[r2SCAN+rVV10] a free-standing (210) film of 8 cation layers cut from antipolar orthorhombic (Pbca) ZrO2, indexed on a 10.1 × 5.3 × 5.1 Å cell, with 3 H2O taken up on each face per 74 Å² cell (remark: not checked against measurements): surface stress along the cell's 5.08 Å edge (positive if tensile) = -1.12 N/m, surface stress perpendicular to the cell's 5.08 Å edge (positive if tensile) = 0.50 N/m, magnitude of the shear surface stress along the cell's 5.08 Å edge = 0.00 N/m